At the r2SCAN level, ScPd2Ga on top of N-terminated diamond(110) shows a specific interfacial energy of 5.64 J m-2.
According to r2SCAN, Y2In on top of diamond(110) has a specific interfacial energy of 3.41 J m-2.
At the r2SCAN level, Nb4N5 on 4H-SiC(0001) shows a specific interfacial energy of 0.47 J m-2.
At the r2SCAN level, Re on top of ZnS(110) shows a specific interfacial energy of 1.70 J m-2.
According to r2SCAN, RhPb on top of N-terminated diamond(100) has a specific interfacial energy of 3.98 J m-2.
According to r2SCAN, NiSb on top of ZnO(10-10) has a specific interfacial energy of 1.21 J m-2.
According to r2SCAN, Er3Si5 on top of AlGaSb2(110) has a specific interfacial energy of -0.11 J m-2.
At the r2SCAN level, Sr on top of GaAs(110) shows a specific interfacial energy of -2.38 J m-2.
At the r2SCAN level, BaSi on AlN(0001) shows a specific interfacial energy of 1.74 J m-2.
At the r2SCAN level, Hf5Ge3 on top of Ge(100) shows a specific interfacial energy of 0.56 J m-2.
According to r2SCAN, IrGe on top of 3C-SiC(110) has a specific interfacial energy of 1.83 J m-2.
According to r2SCAN, MnSi on top of Si(111) has a specific interfacial energy of 1.18 J m-2.
At the r2SCAN level, Mo3Si on Si(110), with segregated Y shows a specific interfacial energy of 0.82 J m-2.
At the r2SCAN level, V3Si on InGaP2(110) shows a specific interfacial energy of 0.44 J m-2.
At the r2SCAN level, YC2 on top of 3C-SiC(100) shows a specific interfacial energy of 1.10 J m-2.
According to r2SCAN, HfN on top of InGaAs2(110) has a specific interfacial energy of 1.44 J m-2.
At the r2SCAN level, TiP on top of β-Ga2O3(001) shows a specific interfacial energy of -1.24 J m-2.
According to r2SCAN, TaB on top of AlN(000-1) has a specific interfacial energy of 3.25 J m-2.
According to r2SCAN, YNi on top of c-BN(001) has a specific interfacial energy of 2.37 J m-2.
At the r2SCAN level, Sc3CoC4 on top of 6H-SiC(000-1) shows a specific interfacial energy of 1.52 J m-2.
At the r2SCAN level, Nb on top of BP(001) shows a specific interfacial energy of 0.34 J m-2.
According to r2SCAN, Er3Si5 on top of 3C-SiC(110) has a specific interfacial energy of 1.58 J m-2.
According to r2SCAN, TiZn3 on top of InGaP2(001) has a specific interfacial energy of 0.36 J m-2.
According to r2SCAN, La on top of GaP(110) has a specific interfacial energy of -3.41 J m-2.
According to r2SCAN, Ni2Ge on InP(110) has a specific interfacial energy of 0.90 J m-2.
At the r2SCAN level, VSn2 on AlN(0001) shows a specific interfacial energy of 1.82 J m-2.
According to r2SCAN, TaRh3 on top of SiGe(100) has a specific interfacial energy of -0.10 J m-2.
At the r2SCAN level, ScIr on AlN(10-10) shows a specific interfacial energy of 1.64 J m-2.
According to r2SCAN, V2C on top of Si(110) has a specific interfacial energy of 1.40 J m-2.
At the r2SCAN level, Cu on top of Ge(110) shows a specific interfacial energy of 0.97 J m-2.
At the r2SCAN level, RhGa on top of Si(100) shows a specific interfacial energy of 0.53 J m-2.
According to r2SCAN, VB2 on AlN(000-1) has a specific interfacial energy of 2.58 J m-2.